ScZr (space group Pmma) by r²SCAN+rVV10, from the Fermi surface -> average unscreened plasma frequency 3.23 eV
NiIr7 (space group P-6m2) by r²SCAN+rVV10, from the Fermi surface -> average unscreened plasma frequency 7.43 eV
CaPd3 (space group Pm-3m) by r²SCAN, from the Fermi surface -> average unscreened plasma frequency 4.48 eV
LaZnPb (space group P63/mmc) by r²SCAN, from the Fermi surface -> average unscreened plasma frequency 1.04 eV
MgHfRh2 (space group Fm-3m) by r²SCAN, from the Fermi surface -> average unscreened plasma frequency 3.09 eV
YCuSi (space group P63/mmc) by r²SCAN, from the Fermi surface -> average unscreened plasma frequency 2.85 eV
Fe3GaTe2 (space group P63/mmc) by r²SCAN+rVV10, from the Fermi surface -> average unscreened plasma frequency 3.09 eV
TiNbMo2 (space group Fm-3m) by r²SCAN, from the Fermi surface -> average unscreened plasma frequency 7.70 eV
Zr3Ga (space group P63/mmc) by r²SCAN, from the Fermi surface -> average unscreened plasma frequency 2.62 eV
Mo3B4 (space group Immm) by r²SCAN, from the Fermi surface -> average unscreened plasma frequency 5.96 eV
Lu6MoSb2 (space group P-62m) by r²SCAN+rVV10, from the Fermi surface -> average unscreened plasma frequency 1.11 eV
TaTe4 (space group P4/mcc) by r²SCAN+rVV10, from the Fermi surface -> average unscreened plasma frequency 2.43 eV
BaHg5Te (space group P4/nmm) by r²SCAN+rVV10, from the Fermi surface -> average unscreened plasma frequency 2.44 eV
Li5Pd4 (space group P-3m1) by r²SCAN, from the Fermi surface -> average unscreened plasma frequency 5.15 eV
LiW3O9 (space group P-3m1) by r²SCAN, from the Fermi surface -> average unscreened plasma frequency 4.14 eV
Ba2NiSi (space group Pmmn) by r²SCAN, from the Fermi surface -> average unscreened plasma frequency 3.05 eV
CuTh2Te6 (space group P21/m) by r²SCAN+rVV10, from the Fermi surface -> average unscreened plasma frequency 3.65 eV
Cs3Cd4As4 (space group Pmm2) by r²SCAN, from the Fermi surface -> average unscreened plasma frequency 1.98 eV
NaCa2Cu3Sb3 (space group P6322) by r²SCAN, from the Fermi surface -> average unscreened plasma frequency 3.34 eV
LaIrCd2 (space group Cmcm) by PBEsol, from the Fermi surface -> average unscreened plasma frequency 3.33 eV
ordered Ta0.5Nb2.5Te2 (space group Cmmm) by r²SCAN+rVV10, from the Fermi surface -> average unscreened plasma frequency 4.10 eV
Ba2CaCu2AuO7 (space group Pmmm) by r²SCAN+rVV10, from the Fermi surface -> average unscreened plasma frequency 2.71 eV
LaIrB (space group P21/c) by PBE, from the Fermi surface -> average unscreened plasma frequency 1.96 eV
Ta2Ni3 (space group P4/nmm) by r²SCAN+rVV10, from the Fermi surface -> average unscreened plasma frequency 3.85 eV
L12 Mn3Rh (space group Pm-3m) by r²SCAN, from the Fermi surface -> average unscreened plasma frequency 3.83 eV
Cs3K4I (space group R-3m) by r²SCAN, from the Fermi surface -> average unscreened plasma frequency 2.43 eV
Nb4N5 (space group I4/m) by r²SCAN, from the Fermi surface -> average unscreened plasma frequency 5.07 eV
In2BN (space group Pma2) by r²SCAN+rVV10, from the Fermi surface -> average unscreened plasma frequency 6.18 eV
SrCaCu2O4 (space group Amm2) by r²SCAN, from the Fermi surface -> average unscreened plasma frequency 3.21 eV
V2ZnGa4 (space group P4/mbm) by r²SCAN+rVV10, from the Fermi surface -> average unscreened plasma frequency 1.51 eV
Nb2CAs MAX phase (space group P63/mmc) by r²SCAN+rVV10, from the Fermi surface -> average unscreened plasma frequency 5.19 eV
PtBe (space group Pm-3m) by r²SCAN+rVV10, from the Fermi surface -> average unscreened plasma frequency 6.87 eV